{"compound": "YNi4Sn2", "space_group": "No. 140", "method": "r²SCAN", "states at the Fermi level per eV per atom of its element (Y 4d)": 0.72, "states at the Fermi level per eV per atom of its element (Ni 3d)": 0.56, "states at the Fermi level per eV per atom of its element (Sn 5s)": 0.039, "states at the Fermi level per eV per atom of its element (Sn 5p)": 0.34}
{"compound": "BaLaCl5", "space_group": "No. 15", "method": "r2SCAN+rVV10 shifted to the HSE06 gap", "onset of direct absorption at 1 per μm [eV]": 5.75, "calculated onset above band gap [eV]": 0.25, "onset of direct absorption at 10 per μm [eV]": 6.01, "direct absorption at 589 nm [per μm]": 0.00, "efficiency of an ideal solar cell 0.5 μm thick by direct absorption [%]": 0.0}
{"compound": "Ag3BrCl2", "space_group": "No. 9", "method": "r2SCAN+rVV10 shifted to the HSE06 gap", "calculated onset above band gap [eV]": 0.33, "onset of direct absorption at 10 per μm [eV]": 3.90, "direct absorption at 589 nm [per μm]": 0.00, "efficiency of an ideal solar cell 0.5 μm thick by direct absorption [%]": 8.9}
{"compound": "LaPd2Au10", "space_group": "No. 69", "method": "r²SCAN", "colour CIELAB (L*)": 80, "colour CIELAB (a*)": 0.00, "colour CIELAB (b*)": 4, "colour CIELAB (C*)": 4}
{"compound": "In2Ta3Se6", "space_group": "P-6m2", "method": "r2SCAN+rVV10", "electrons per atom (filled shells, In 5s)": 1.6, "band centre from the Fermi level (filled shells, In 5s) [eV]": -4.18, "electrons per atom (filled shells, In 5p)": 1.3, "electrons per atom (filled shells, Ta 5d)": 4.0, "band centre from the Fermi level (filled shells, Ta 5d) [eV]": -2.84, "electrons per atom (filled shells, Se 4p)": 4.4}
{"compound": "Ni2VTe2Se", "space_group": "No. 11", "method": "r2SCAN+rVV10", "mean Bader basin volume (Ni) [Å³]": 12.5, "mean Bader basin volume (V) [Å³]": 10.5, "mean Bader basin volume (Te) [Å³]": 31.4, "mean Bader basin volume (Se) [Å³]": 29.7}
{"compound": "Sr2PdAu3Sn4", "space_group": "P-4m2", "method": "r²SCAN", "interband ε2 (0.5 eV)": 56, "interband ε2 (0.75 eV)": 35, "interband ε2 (1 eV)": 25, "interband ε2 (1.25 eV)": 25, "interband ε2 (1.5 eV)": 15, "interband ε2 (2 eV)": 9.7}
{"compound": "La2Pt2Cu", "space_group": "No. 12", "method": "r²SCAN", "interband ε2 (0.5 eV)": 74, "interband ε2 (0.75 eV)": 45, "interband ε2 (1 eV)": 31, "interband ε2 (1.25 eV)": 25, "interband ε2 (1.5 eV)": 21, "interband ε2 (2 eV)": 14}
{"compound": "HfTa5Mn6", "space_group": "No. 65", "method": "r²SCAN", "mean Bader basin volume (Hf) [Å³]": 12.9, "mean Bader basin volume (Ta) [Å³]": 14.8, "mean Bader basin volume (Mn) [Å³]": 14.1}
{"compound": "KPaSe2S", "space_group": "No. 123", "method": "r2SCAN+rVV10", "mean Bader basin volume (K) [Å³]": 24.4, "mean Bader basin volume (Pa) [Å³]": 19.2, "mean Bader basin volume (Se) [Å³]": 39.0, "mean Bader basin volume (S) [Å³]": 34.0}
{"compound": "Sc2RuPdGa4", "space_group": "No. 38", "method": "r²SCAN", "volume [Å³/atom]": 16.7}
{"compound": "SnSiTe3", "space_group": "No. 12", "method": "r2SCAN+rVV10 shifted to the HSE06 gap", "calculated onset above band gap [eV]": 0.39, "onset of direct absorption at 10 per μm [eV]": 1.09, "efficiency of an ideal solar cell 0.5 μm thick by direct absorption [%]": 3.0}
{"compound": "C9H10CoO9", "space_group": "P-1", "method": "r2SCAN+U+rVV10", "calculated band gap [eV]": 2.83}
{"compound": "InAsO3", "space_group": "Pnma", "method": "r²SCAN", "field gradient Vzz (In) [×10²¹ V/m²]": -6.20, "field gradient's asymmetry (In)": 0.85, "quadrupole coupling size (In) [MHz]": 116, "highest NQR line (In) [MHz]": 18.1, "field gradient Vzz (As) [×10²¹ V/m²]": -24.4, "field gradient's asymmetry (As)": 0.17}
{"compound": "FeAl2B2", "space_group": "P4/mbm", "method": "r²SCAN", "wavelength (dip in reflectance) [nm]": 530, "reflectance (dip in reflectance) [%]": 40}
{"compound": "Mg8Rh", "space_group": "I4/mmm", "method": "r²SCAN", "permittivity at 633 nm (ε1)": -20, "permittivity at 633 nm (ε2)": 27}